First-principles data

According to r²SCAN with semicore states, an In atom (bonded to 5 O at 2.04 to 2.41 Å) in InGaZnO4 with an amorphous structure (defect-free, quenched sample 2) (remark: such values missed their lab check, which had only other elements; a learned potential made the glass; the sign means little, as η is near 1) has a quadrupole coupling constant C_Q of ¹¹⁵In of -223 MHz.